Computed values

## NiAl on β-Ga2O3(010)
r2SCAN with HSE06 band edges results
remark: this method failed its lab check
electron injection barrier: 0.34 eV
hole injection barrier: 3.84 eV

## Fm-3m TiN(100) on Fm-3m Co(111)
r2SCAN+rVV10 results
work of separation (WoS): 2.45 J m⁻²
shortest nearest-neighbor distance across the interface: 2.04 Å
ΔΦ (TiN relative to Co): -2.34 eV

## a-Hf0.6Sc0.4O1.54N0.17/GaN interface
r2SCAN with hybrid band edges results
remark: a learned potential made the glass; this method failed a lab check: barrier for electrons
conduction band offset (Hf0.6Sc0.4O1.54N0.17 relative to GaN): 1.497 eV

## rhombohedral BaTiO3 (11-20) on a CuInS2 (110) substrate
r2SCAN+rVV10 with HSE06 band edges results
valence band offset (BaTiO3 relative to CuInS2): -2.47 eV
conduction band offset (BaTiO3 relative to CuInS2): 0.01 eV

## BiF3 (101) on a Ge4As2Te7 (0001) substrate
r2SCAN+rVV10 with HSE06 band edges results
valence band offset (BiF3 relative to Ge4As2Te7): -4.62 eV

## Li2Se (111)/SnSb2Te4 (0001) junction
r2SCAN+rVV10 results
work of separation (WoS): 0.29 J m⁻²
shortest nearest-neighbor distance across the interface: 2.90 Å
interface dipole (ID): -0.19 eV

## Gd3BiO3 (100) contacted by CrB (010)
r2SCAN+rVV10 with HSE06 band edges results
remark: this method failed a lab check: a barrier's change between two metals on one substrate; 4f levels left out
electron injection barrier: 0.79 eV
hole injection barrier: -0.17 eV

## PrMg2 (111)/CsAgO (100) junction
r2SCAN+rVV10 results
shortest nearest-neighbor distance across the interface: 2.00 Å
interface dipole (ID): 2.16 eV

## β-MoTe2 (001)/VP (10-10) junction
r2SCAN+rVV10 results
work of separation (WoS): 0.65 J m⁻²
shortest nearest-neighbor distance across the interface: 2.55 Å
ΔΦ (MoTe2 relative to VP): -0.20 eV

## NbCo2 on c-BN(001)
r2SCAN with HSE06 band edges results
remark: this method failed its lab check
electron injection barrier: 3.56 eV
hole injection barrier: 2.22 eV

## β-(AlxGa1−x)2O3 (x = 0.25)/β-(AlxGa1−x)2O3 (x = 0.75) heterojunction on β-Al0.5Ga1.5O3(001)
a dielectric-dependent hybrid with spin–orbit coupling results
conduction band offset (β-Al1.5Ga0.5O3 relative to β-Al0.5Ga1.5O3): 0.936 eV
theoretical bandgap of β-Al0.5Ga1.5O3: 5.547 eV
theoretical bandgap of β-Al1.5Ga0.5O3: 6.753 eV

## a-Si0.8Hf0.2O1.22N0.52/GaN interface
r2SCAN with hybrid band edges results
remark: a learned potential made the glass
valence band offset (GaN relative to Si0.8Hf0.2O1.22N0.52): 0.568 eV

## a-ZrO2 with a La3Nb overlayer
r2SCAN results
remark: a learned potential made the glass; this method failed a lab check: effective work function on HfO₂
EWF: 3.616 eV

## NbGa3 (101)/SiO2 (100) (I-42d) junction
r2SCAN+rVV10 results
shortest nearest-neighbor distance across the interface: 1.97 Å

## Pm-3m TmAu(111) on P-3m1 CaMg2Sb2(10-11)
r2SCAN+rVV10 results
remark: this method failed a lab check: work of separation
work of separation (WoS): 1.28 J m⁻²

## a-Ga0.8Si0.2O1.16N0.29/GaN interface
dielectric-dependent PBE0 results
remark: a learned potential made the glass
theoretical dielectric film band gap (Eg): 4.351 eV